Computed values

crystal	system	functional	remark	result
clean platinum (111) surface	ordered monolayer of the thiol C12H26S (R-SH → RS* + ½ H2, R = dodecyl), surface density 3.75 molecules per nm², 1 in each cell	rev-vdW-DF2	this kind of calculation missed its lab check; such changes were mostly too negative	WF shift vs. uncoated substrate -2.11 eV
clean molybdenum (110) surface	ordered monolayer of the alkyne C10H18 (R-C≡CH → RCC* + ½ H2, R = octyl), surface density 4.77 molecules per nm², 1 in each cell	BEEF-vdW on rev-vdW-DF2 geometries	this kind of calculation missed its lab check; such changes were mostly too negative	WF shift vs. uncoated substrate -0.75 eV
adsorbate-free monoclinic HfO2(001) surface	ordered monolayer of the sulfonic acid C8H18O3S (R-SO3H → RSO3* + H*, R = octyl, H* on a surface anion), surface density 3.79 molecules per nm², 1 in each cell	BEEF-vdW on rev-vdW-DF2 geometries	this kind of calculation missed its lab check; such changes were mostly too negative	coating-induced vacuum level shift without band bending -1.21 eV
bare Cu(100)	ordered monolayer of the sulfonic acid C12H26O3S (R-SO3H → RSO3* + ½ H2, R = dodecyl), 3.94 molecules per nm², 1 per cell	BEEF-vdW on rev-vdW-DF2 geometries	this kind of calculation missed its lab check; such changes were mostly too negative	WF shift vs. uncoated substrate -1.77 eV
bare W(110)	ordered monolayer of the phosphonic acid C4H11O3P (R-PO(OH)2 → RPO3* + H2, R = butyl), 4.72 molecules per nm², 1 per cell	rev-vdW-DF2	this kind of calculation missed its lab check; such changes were mostly too negative	WF shift vs. uncoated substrate -1.74 eV
OH-terminated α-Al2O3(0001) with a bridging OH density of 15.3 nm⁻²	ordered monolayer of the aminosilane C22H49NSi (O-H* + R-SiMe2(NMe2) → O-SiMe2R* + HNMe2, R = octadecyl), surface density 2.04 molecules per nm², 2 in each cell	r2SCAN+rVV10 on rev-vdW-DF2 geometries	this kind of calculation missed its lab check; such changes were mostly too negative	coating-induced vacuum level shift without band bending 0.39 eV
clean (111) facet of Cu2O	ordered monolayer of C6H6O (R-OH → RO* + H*, R = phenyl, H* on a surface anion), surface density 3.23 molecules per nm², 1 in each cell	rev-vdW-DF2	this kind of calculation missed its lab check; such changes were mostly too negative; a non-stoichiometric surface may be more stable; includes a rearrangement of the surface	coating-induced vacuum level shift without band bending -0.21 eV
clean (101) facet of anatase-phase TiO2	ordered monolayer of the phosphonic acid C4H11O3P (R-PO(OH)2 → RPO3H* + H*, R = butyl, H* on a surface anion), surface density 5.17 molecules per nm², 2 in each cell	optB88-vdW on rev-vdW-DF2 geometries	this kind of calculation missed its lab check; such changes were mostly too negative; protons moved, so the layer isn't quite the equation's product	coating-induced vacuum level shift without band bending -1.51 eV